Calculated properties

crystal  symmetry  case  functional  remark  result
amorphous mixed oxide of indium, gallium and zinc in the atomic proportions 1:2:1  -  O atom (bonded to 1 In, 1 Ga and 1 Zn at 1.80 to 2.06 Å), defect-free, quenched sample 5  r2SCAN with semicore states  such values missed their lab check; a learned potential made the glass  quadrupole coupling C_Q of ¹⁷O 4.83 MHz
diamond cubic Si  Fd-3m  Pt on Si's site next to Zn on Si's site, in its lowest form at each charge  r²SCAN  -  relaxation volume (charge -1, Fermi level at the valence band top) -0.2 Å³; relaxation volume (charge -1, Fermi level at the conduction band bottom) 2.6 Å³; slope of the formation energy with tensile biaxial strain in the (001) plane (charge -1, Fermi level at the valence band top, minimum over orientations) -34 meV/%; slope of the formation energy with tensile biaxial strain in the (001) plane (charge -1, Fermi level at the valence band top, maximum over orientations) 19 meV/%; slope of the formation energy with tensile strain under uniaxial stress along [110] (charge -1, Fermi level at the valence band top, minimum over orientations) -71 meV/%; slope of the formation energy with tensile strain under uniaxial stress along [110] (charge -1, Fermi level at the valence band top, maximum over orientations) 40 meV/%
Ir interstitial in a-Zr2Al2O7  -  charge 0, mean over cells' lowest sites  r2SCAN+rVV10 on r2SCAN geometries  not checked against measurements; a learned potential made the glass  solution energy (against bulk Ir) 4.06 eV; solution energy (against a free Ir atom) -3.51 eV
OH-terminated amorphous SiO2 (4.1 OH nm⁻²)  -  band of the O-H stretch of weakly hydrogen-bonded OH bonded to Hf and Si (one mode per cell) at the reacting site after the step O-H* + O-Hf(OH)3* → (O)2Hf(OH)2* + H2O (earlier: HfCl4 binds at O-H and loses Cl as HCl, then H2O replaces the grafted group's Cl with OH, releasing HCl (three times)), 1.5 nm² cell  r2SCAN+rVV10  such values missed their lab check in r2SCAN+rVV10; one small patch, and a learned potential made the glass; the product may have lower forms  harmonic wavenumber 3694 cm-1; harmonic wavenumber with D in place of H 2688 cm-1
MoOCl4(ads) → MoOCl3(ads) + Cl(ads) on Mo(321) at a Cl precoverage of 7.2 nm⁻²  -  1.11 nm² cell  rev-vdW-DF2  this method missed its lab check on clean surfaces' barriers; the saddle has no imaginary mode on a rigid slab; the layer rearranges into a higher form than its reference, and a lower one may exist; any barrier to entering the layer is left out  energy of the transition state relative to the gas-phase reactant -2.71 eV
NbSi2  P6222, #180  vacancy-mediated cobalt diffusion, on Nb's site, paired with a vacancy of Nb  PBEsol on r2SCAN geometries  not checked against measurements; an upper bound; activation energies built on it missed their lab check  migration barrier (along [001]) 4.72 eV; upper bound on the migration barrier (in all three dimensions) 4.86 eV; top of the highest hop in which the guest moves (above the lowest guest-vacancy pair) 3.40 eV
Ta2AlC  P63/mmc, #194  vacancy-mediated nickel diffusion, on Al's site, paired with a vacancy of Al  RPBE on r2SCAN geometries  not checked against measurements  solute-vacancy binding energy (positive if they attract) -0.12 eV
amorphous In-Zn oxide (In:Zn = 5:1)  -  In atom (bonded to 5 O at 2.10 to 2.30 Å), defect-free, quenched sample 7  LAK on r2SCAN geometries  such values missed their lab check, which had only other elements; a learned potential made the glass  quadrupole coupling C_Q of ¹¹⁵In 179 MHz
the gas-phase protolysis MoO2Cl2 + PH3 → MoO2(PH2)Cl + HCl  -  -  PBE0-D3(BJ)//ωB97X-D3(BJ)  the same calculation in ωB97M-V missed its lab check on transition metals' reaction enthalpies  reaction enthalpy at 298 K 73.3 kJ/mol
bare (0001)-oriented cobalt surface  -  surface Co atom (bonded to 9 Co, and to 2 C and Co of the adsorbate; 0.2 Å above the adsorbate-free surface's top heavy atom; one of 2 alike) beside intact adsorbed CoCp2, coverage 1.19 per nm²  r2SCAN ΔSCF on r2SCAN+rVV10 geometries  its lab check passed, but had no case like this; partly dissociated, with a bond stretched by over 18%; at best metastable, as a reacted form is lower; about the mean of a spin-split line  core-level Co 2p3/2 binding-energy shift (relative to the substrate's own line) -0.09 eV; initial-state part of the Co 2p3/2 shift (relative to the substrate's own line) -0.15 eV; final-state (screening) part of the Co 2p3/2 shift (relative to the substrate's own line) 0.06 eV
cation–anion codoped Pca2₁ ZrO2 (Sc on 6.25% of cation sites, Cl on 3.12% of anion sites)  -  stress-free, one quasi-random Zr30Sc2O62Cl2 cell  r2SCAN+rVV10  -  mean Bader charge of Sc 2.08 e; mean Bader charge of Zr 2.68 e; mean Bader charge of O -1.34 e; mean Bader charge of Cl -0.70 e
GaN  -  tantalum substituting for gallium, charge +1, spin 1/2, about Cs symmetry, nucleus: Ga with 4 N at 1.94 to 1.98 Å, 3.28 Å from the atom with the most spin, mean of 2 alike  DD-PBE0 on HSE06 geometries  -  quadrupole coupling eQVzz/h of ⁶⁹Ga 11.8 MHz; net spin on the atom (in its Voronoi cell) 0.007 electrons